Calculated properties

Calculations on Au on Al's site in wurtzite AlN in P63mc (charge -2, no free-carrier scattering, 1e20 defects/cm³) with HSE06 (partly with r²SCAN force constants) + T-matrix and Boltzmann transport (remark: the same calculation in r2SCAN missed its lab check on dopants that give free carriers; the defect's scattering is probably a little low; from a small supercell, whose images affect the defect strongly) yield an average phonon-defect scattering rate at 2 THz of 280 ns⁻¹, an average phonon-defect scattering rate at 3 THz of 19 ns⁻¹, an average phonon-defect scattering rate at 4 THz of 21 ns⁻¹, an average phonon-defect scattering rate at 6 THz of 75 ns⁻¹, an average phonon-defect scattering rate at 8 THz of 150 ns⁻¹ and an average phonon-defect scattering rate at 12 THz of 150 ns⁻¹. Calculations on the reaction CH* → C* + H* on Si-terminated TiSi(210) (axes b < c < a) with harmonic transition-state theory on RPBE//rev-vdW-DF2 yield a log10 of the forward rate constant in s⁻¹ at 200 °C of -2.1, a log10 of the forward rate constant in s⁻¹ at 300 °C of 0.6 and a log10 of the forward rate constant in s⁻¹ at 400 °C of 2.4. With harmonic transition-state theory on rev-vdW-DF2, we obtain for SiHF$_{3}$* → SiHF$_{2}$* + F* on Ni/Si-terminated NiSi(111) (remark: this method missed its lab check on barriers) a log10 of the forward rate constant in s⁻¹ at 200 °C of 3.0, a log10 of the forward rate constant in s⁻¹ at 300 °C of 4.5, a log10 of the forward rate constant in s⁻¹ at 400 °C of 5.6, a 300 °C reverse rate constant per site at unit coverages, log10(k/s⁻¹) of -2.6 and a log10 of the reaction probability per incident gas molecule at 300 °C of -8.8. With r²SCAN, we obtain for the Σ27 (115)[1-10] symmetric tilt grain boundary in bcc W (remark: not checked against measurements) a W$_{sep}$ (work of separation) of 5.34 J/m2. With r²SCAN ΔSCF on r²SCAN+rVV10 geometries, we obtain for a C atom (bonded to 2 H, C and S) of intact adsorbed BuSH on pristine p(2×2)-reconstructed Si(100) with buckled dimers (coverage 0.85 per nm²) (remark: not checked against measurements) an initial-state part of the C 1s shift (relative to C bonded to 2 H, C and S in gaseous BuSH) of 1.46 eV. With HSE06 on r²SCAN geometries, we obtain for an O atom (bonded to 1 In and 2 Ga; 3.43 Å from the defect) at an O vacancy (charge 0; the missing O was bonded to 3 In and 1 Ga; nearest metals Ga at 1.7 Å, In at 2.0 Å, In at 2.5 Å, In at 2.7 Å and In at 3.2 Å) in In-Ga-O in the amorphous phase (In:Ga at. ratio 1:1) (remark: such values missed their lab check; a learned potential made the glass; it may ionize in a larger cell) a ¹⁷O quadrupole coupling constant (C_Q) of 5.08 MHz. Calculations on an In atom (bonded to 6 O; 3.93 Å from the defect) at an O vacancy holding one H (charge +1; as H on metal; the missing O was bonded to 1 Ga and 2 Zn; nearest metals Ga at 1.5 Å, Zn at 2.0 Å, Zn at 2.6 Å, Ga at 2.9 Å and Ga at 2.9 Å) in a-InGaZnO$_{4}$ model prepared by cooling at 3 K/ps with HSE06 on r²SCAN geometries (remark: such values missed their lab check, which had only other elements; a learned potential made the glass; includes a lasting rearrangement of the glass) yield a QCC C_Q for In-115 of 203 MHz. Calculations on the Ru-F pair (Ru on Cu's site and F on Cu's site) in cubic Cu in Fm$\bar{3}$m (108-site supercell, 4.05 Å apart, on lattice sites 3.57 Å apart, sharing no host neighbours) with r²SCAN yield a closest F-Cu contact of 2.21 Å and a displacement of F from the ideal lattice site of 0.49 Å. Calculations on gaseous SnMe2Br2 (name: dibromodimethyltin) with r²SCAN-D4//ωB97X-D3(BJ) (remark: not checked against measurements) yield an IE_v of 9.38 eV, an IP_ad of 9.23 eV, an EA_adiab of 1.43 eV and a vertical photodetachment energy of the anion of 2.76 eV. Calculations on silicon oxidation by aqueous H$_{2}$O$_{2}$ in the cluster approximation (Si-Si bond of Si(OH)$_{2}$F-SiH$_{3}$) (3 further explicit waters, etchant at 1 mol/L, multistep oxidation) with r²SCAN-D4/SMD//B3LYP-D4 (remark: this method missed its lab check; the change with temperature is unreliable) yield a base-10 logarithm of the per-bond Eyring rate in s⁻¹ at 80 °C and an etchant concentration of 1 mol L⁻¹ of 5.4. Calculations on the gas-phase reaction Si(CH3)2(N(CH3)2)2 + SiCl(OSiH3)3 → SiCl(CH3)2(N(CH3)2) + Si(OSiH3)3(N(CH3)2) (second reactant: a molecular model of a chloride; surface modeled: silica) with ωB97M-V//ωB97X-D3(BJ) (remark: not checked against measurements; part of the path wasn't followed, so the barrier may be higher) yield a singlet TS enthalpy relative to isolated reactants (T = 298 K) of 77.4 kJ/mol. Calculations on F atom loss from gaseous GeF$_{3}$ to form GeF$_{2}$ with ωB97M-V//ωB97X-D3(BJ) (remark: not checked against measurements) yield a BDE at 0 K of 2.77 eV. Calculations on aqueous-phase scission of the silicon–oxygen bond in SiF$_{3}$-OSiH$_{3}$ (a molecular model for SiO$_{2}$) by NH$_{3}$ (3 further explicit waters, etchant at 1 mol/L, associative path) with DLPNO-CCSD(T)/CBS//B3LYP-D4 plus ωB97M-V/SMD solvation (remark: this method missed its lab check) yield a ΔG‡ at 25 °C (maximum rise in G from the reactants or any prior on- or off-path minimum) of 74.8 kJ/mol and a base-10 logarithm of the per-bond Eyring rate in s⁻¹ at 25 °C and an etchant concentration of 1 mol L⁻¹ of -0.3. With r²SCAN, we obtain for the asymmetric 61.9° grain boundary (1 -5 5)/(-7 -1 1) (Σ17) in fcc Ag (remark: not checked against measurements) a grain-boundary energy γ$_{GB}$ of 0.37 J/m2. Calculations on F at the coincidence interface of Ir(111) with Al-terminated α-Al2O3(0001) (most stable site, one solute atom per 0.77 nm², matched at 3:1 surface cells, rotated by 30°, Al2O3 strained by -1.1% and -1.1%) with r²SCAN (remark: an idealized interface, with no sites tried inside the Al2O3) yield a smallest F-Al spacing around the F solute of 1.80 Å, a smallest F-Ir spacing around the F solute of 2.23 Å, a smallest F-O spacing around the F solute of 2.36 Å, a net atomic charge of the F solute (Bader) of -0.80 e and a Voronoi cell volume of the F solute of 14.2 Å³. With scalar-relativistic r²SCAN, we obtain for a single gas-phase pair of neutral F and Co atoms (lowest electronic state found) an energy gap between the two lowest electronic configurations found at 0.2 Å of 0.43 eV, an energy gap between the two lowest electronic configurations found at 0.25 Å of 0.91 eV, an energy gap between the two lowest electronic configurations found at 0.35 Å of 0.65 eV, an energy gap between the two lowest electronic configurations found at 0.5 Å of 0.81 eV, an energy gap between the two lowest electronic configurations found at 0.6 Å of 0.26 eV and an energy gap between the two lowest electronic configurations found at 0.7 Å of 0.01 eV.